{"compound": "As3PTe6", "space_group": "Pm", "method": "rSCAN", "remark": "doubtful: it includes the strain energy of another functional's geometry", "formation energy referenced to the R-3m phases of As2Te3 and P2Te3 [meV/atom]": -4.881}
{"compound": "AsPTe3", "space_group": "P2/m", "method": "rVV10", "remark": "doubtful: the cell and its end members may not have kept one structure", "formation energy referenced to the R-3m phases of As2Te3 and P2Te3 [meV/atom]": 5.438}